First-principles data

crystal & system & theory & remark & result \\
\hline
reaction [Sn(H$_2$O)$_5$]²⁺ + C$_2$H$_8$N$_2$ ⇌ [Sn(C$_2$H$_9$N$_2$)(OH)(H$_2$O)$_2$]²⁺ + 2 H$_2$O in aqueous solution & ligand, in any protonation state: ethylenediamine & r2SCAN-D4/SMD//B3LYP-D4 with 12 explicit outer waters & the same calculation in ωB97M-V/SMD missed its lab check; the method's mean absolute error on like measurements is 2.9 log units; a structure keeps a stray imaginary mode & log10 of the binding constant at 25 °C 8.3 \\
the aqueous equilibrium [Mn(H2O)6]³⁺ + SO4²⁻ ⇌ [Mn(SO4)(H2O)5]⁺ + H2O & ligand, in any protonation state: sulfate & ωB97M-V/SMD//B3LYP-D4 with no outer waters & this method missed its lab check; the method's mean absolute error on like measurements is 9.3 log units & log10 of the binding constant at 25 °C 22.5; standard Gibbs energy of reaction at 25 °C -128.3 kJ/mol \\
addition of one C$_9$H$_6$NO⁻ ligand to [Cu(H$_2$O)$_4$]⁺ in water to form neutral [Cu(C$_9$H$_6$NO)(H$_2$O)] with loss of 3 H$_2$O & ligand, in any protonation state: 8-hydroxyquinolinate & r2SCAN-D4/SMD//B3LYP-D4 with no outer waters & the same calculation in ωB97M-V/SMD missed its lab check; the method's mean absolute error on like measurements is 10.1 log units & log10 of the binding constant at 25 °C 16.7 \\
reaction [Pb(NH$_3$)(H$_2$O)$_5$]²⁺ + NH$_3$ ⇌ [Pb(NH$_3$)$_2$(H$_2$O)$_3$]²⁺ + 2 H$_2$O in aqueous solution & - & PBE0-D3(BJ)/SMD//B3LYP-D4 with 12 explicit outer waters & the same calculation in ωB97M-V/SMD missed its lab check; the method's mean absolute error on like measurements is 3.3 log units & log10 of the binding constant at 25 °C 3.5 \\
complex formation in water (C$_3$H$_6$NO$_2$⁻ + [Ce(H$_2$O)$_8$]³⁺ ⇌ [Ce(C$_3$H$_6$NO$_2$)(H$_2$O)$_6$]²⁺ + 2 H$_2$O) & ligand, in any protonation state: β-alaninate & PBE0-D3(BJ)/SMD//B3LYP-D4 with 12 explicit outer waters & the same calculation in ωB97M-V/SMD missed its lab check; the method's mean absolute error on like measurements is 3.3 log units & log10 of the binding constant at 25 °C 4.7 \\
the aqueous equilibrium [Co(H2O)6]²⁺ + C7H4O3²⁻ ⇌ [Co(C7H4O3)(H2O)4] + 2 H2O & ligand, in any protonation state: salicylate & ωB97M-V/C-PCM//B3LYP-D4 with no outer waters & the same calculation in ωB97M-V/SMD missed its lab check & log10 of the binding constant at 25 °C 25.4 \\
the aqueous equilibrium [Cr(C3H4N2)(H2O)5]³⁺ + C3H4N2 ⇌ [Cr(C3H4N2)2(H2O)4]³⁺ + H2O & ligand, in any protonation state: pyrazole & ωB97M-V/SMD//B3LYP-D4 with 12 explicit outer waters & this method missed its lab check; the method's mean absolute error on like measurements is 2.5 log units & log10 of the binding constant at 25 °C 4.1; standard Gibbs energy of reaction at 25 °C -23.6 kJ/mol \\
aqueous-phase reaction of [Cd(CH$_2$N$_5$)(H$_2$O)$_5$]⁺ with CH$_2$N$_5$⁻ giving [Cd(CH$_2$N$_5$)$_2$(H$_2$O)$_4$] + H$_2$O & ligand, in any protonation state: 5-aminotetrazolate & r2SCAN-D4/SMD//B3LYP-D4 with no outer waters & the same calculation in ωB97M-V/SMD missed its lab check; the method's mean absolute error on like measurements is 10.1 log units & log10 of the binding constant at 25 °C 5.2 \\
formation of [Ce(C$_2$H$_6$O$_2$)(H$_2$O)$_6$]³⁺ from [Ce(H$_2$O)$_8$]³⁺ and C$_2$H$_6$O$_2$ in aqueous solution with release of 2 H$_2$O & ligand, in any protonation state: ethylene glycol & LC-ωPBE-D3(BJ)/SMD//B3LYP-D4 with no outer waters & the same calculation in ωB97M-V/SMD missed its lab check; the method's mean absolute error on like measurements is 10.4 log units & log10 of the binding constant at 25 °C 0.6 \\
the aqueous equilibrium [Ga(NH2OH)2(H2O)4]³⁺ + NH2OH ⇌ [Ga(NH2OH)3(H2O)3]³⁺ + H2O & ligand, in any protonation state: hydroxylamine & ωB97M-V/SMD//B3LYP-D4 with no outer waters & this method missed its lab check; the method's mean absolute error on like measurements is 9.3 log units & log10 of the binding constant at 25 °C 4.5; standard Gibbs energy of reaction at 25 °C -25.9 kJ/mol \\
H$_2$PO$_4$⁻ binding to [Ce(H$_2$PO$_4$)(H$_2$O)$_8$]³⁺ in water (giving [Ce(H$_2$PO$_4$)$_2$(H$_2$O)$_7$]²⁺ + H$_2$O) & ligand, in any protonation state: phosphate & ωB97M-V/SMD//B3LYP-D4 with 12 explicit outer waters & this method missed its lab check; the method's mean absolute error on like measurements is 2.5 log units & log10 of the binding constant at 25 °C 6.5; standard Gibbs energy of reaction at 25 °C -37.3 kJ/mol \\
reaction [Au(C$_3$H$_3$O$_4$)(OH)(H$_2$O)$_2$]⁺ + C$_3$H$_2$O$_4$²⁻ ⇌ [Au(C$_3$H$_2$O$_4$)$_2$]⁻ + 3 H$_2$O in aqueous solution & ligand, in any protonation state: malonate & ωB97M-V/SMD//B3LYP-D4 with 12 explicit outer waters plus a DLPNO-CCSD(T) correction found without them & the same calculation in ωB97M-V/SMD missed its lab check; the method's mean absolute error on like measurements is 2.3 log units & log10 of the binding constant at 25 °C 10.1 \\
aqueous I⁻ association ([CuI(H$_2$O)$_3$] + I⁻ = [CuI$_2$(H$_2$O)]⁻ + 2 H$_2$O) & - & DLPNO-CCSD(T)/CBS//B3LYP-D4 plus ωB97M-V/SMD solvation with no outer waters & the same calculation in ωB97M-V/SMD missed its lab check; the method's mean absolute error on like measurements is 9.5 log units & log10 of the binding constant at 25 °C 9.9 \\
complex formation in water ([ZnI(H$_2$O)$_5$]⁺ + I⁻ ⇄ [ZnI$_2$(H$_2$O)$_2$] + 3 H$_2$O) & - & DLPNO-CCSD(T)/CBS//B3LYP-D4 plus ωB97M-V/SMD solvation with no outer waters & the same calculation in ωB97M-V/SMD missed its lab check; the method's mean absolute error on like measurements is 9.5 log units & log10 of the binding constant at 25 °C 9.6 \\
[In(C$_6$H$_5$N$_3$)(H$_2$O)$_5$]³⁺ + C$_6$H$_5$N$_3$ ⇌ [In(C$_6$H$_5$N$_3$)$_2$(H$_2$O)$_4$]³⁺ + H$_2$O in water & ligand, in any protonation state: benzotriazole & ωB97M-V/C-PCM//B3LYP-D4 with no outer waters & the same calculation in ωB97M-V/SMD missed its lab check & log10 of the binding constant at 25 °C 2.4 \\
[Zn(H$_2$O)$_6$]²⁺ + C$_7$H$_4$O$_3$²⁻ = [Zn(C$_7$H$_4$O$_3$)(H$_2$O)$_4$] + 2 H$_2$O (aqueous) & ligand, in any protonation state: salicylate & ωB97M-V/SMD//B3LYP-D4 with 12 explicit outer waters & this method missed its lab check; the method's mean absolute error on like measurements is 2.5 log units; a structure keeps a stray imaginary mode & log10 of the binding constant at 25 °C 8.8; standard Gibbs energy of reaction at 25 °C -50.0 kJ/mol \\
aqueous-phase reaction of [Mn(CH$_2$N$_5$)(H$_2$O)$_5$]⁺ with CH$_2$N$_5$⁻ giving [Mn(CH$_2$N$_5$)$_2$(H$_2$O)$_4$] + H$_2$O & ligand, in any protonation state: 5-aminotetrazolate & r2SCAN-D4/SMD//B3LYP-D4 with no outer waters & the same calculation in ωB97M-V/SMD missed its lab check; the method's mean absolute error on like measurements is 10.1 log units & log10 of the binding constant at 25 °C 3.6 \\
CH$_2$N$_5$⁻ binding to [Ir(H$_2$O)$_6$]³⁺ in water (giving [Ir(CH$_3$N$_5$)(OH)(H$_2$O)$_4$]²⁺ + H$_2$O) & ligand, in any protonation state: 5-aminotetrazolate & PBE0-D3(BJ)/SMD//B3LYP-D4 with 12 explicit outer waters & the same calculation in ωB97M-V/SMD missed its lab check; the method's mean absolute error on like measurements is 3.3 log units; a structure keeps a stray imaginary mode & log10 of the binding constant at 25 °C 10.9 \\
complexation of [Ca(H$_2$O)$_9$]²⁺ by C$_2$H$_4$O$_7$P$_2$⁴⁻ in aqueous solution, forming [Ca(C$_2$H$_4$O$_7$P$_2$)(H$_2$O)$_5$]²⁻ and releasing 4 H$_2$O & ligand, in any protonation state: 1-hydroxyethane-1,1-diphosphonate & ωB97M-V/C-PCM//B3LYP-D4 with no outer waters & the same calculation in ωB97M-V/SMD missed its lab check & log10 of the binding constant at 25 °C 35.9 \\
reaction [Pt(C$_2$H$_7$NO)(H$_2$O)$_2$]²⁺ + C$_2$H$_7$NO ⇌ [Pt(C$_2$H$_7$NO)$_2$]²⁺ + 2 H$_2$O in aqueous solution & ligand, in any protonation state: ethanolamine & ωB97M-V/SMD//B3LYP-D4 with 12 explicit outer waters & this method missed its lab check; the method's mean absolute error on like measurements is 2.5 log units & log10 of the binding constant at 25 °C 11.9; standard Gibbs energy of reaction at 25 °C -68.0 kJ/mol \\
aqueous equilibrium [Sn(SO4)(H2O)3] + SO4²⁻ ⇌ [Sn(SO4)2(H2O)2]²⁻ + H2O & ligand, in any protonation state: sulfate & ωB97M-V/SMD//B3LYP-D4 with 12 explicit outer waters & this method missed its lab check; the method's mean absolute error on like measurements is 2.5 log units & log10 of the binding constant at 25 °C 0.3; standard Gibbs energy of reaction at 25 °C -1.9 kJ/mol \\
reaction [Hg(C$_3$H$_4$N$_2$)(H$_2$O)$_5$]²⁺ + C$_3$H$_4$N$_2$ ⇌ [Hg(C$_3$H$_4$N$_2$)$_2$(H$_2$O)$_2$]²⁺ + 3 H$_2$O in aqueous solution & ligand, in any protonation state: pyrazole & r2SCAN-D4/SMD//B3LYP-D4 with 12 explicit outer waters & the same calculation in ωB97M-V/SMD missed its lab check; the method's mean absolute error on like measurements is 2.9 log units & log10 of the binding constant at 25 °C 6.0 \\
the aqueous equilibrium [Bi(H2O)8]³⁺ + Br⁻ ⇌ [BiBr(H2O)7]²⁺ + H2O & - & r2SCAN-D4/SMD//B3LYP-D4 with 12 explicit outer waters & the same calculation in ωB97M-V/SMD missed its lab check; the method's mean absolute error on like measurements is 2.9 log units & log10 of the binding constant at 25 °C -0.5 \\
aqueous equilibrium [Ag(C2H3O2)(H2O)2] + C2H3O2⁻ ⇌ [Ag(C2H3O2)2]⁻ + 2 H2O & ligand, in any protonation state: acetate & LC-ωPBE-D3(BJ)/SMD//B3LYP-D4 with no outer waters & the same calculation in ωB97M-V/SMD missed its lab check; the method's mean absolute error on like measurements is 10.4 log units & log10 of the binding constant at 25 °C 5.8 \\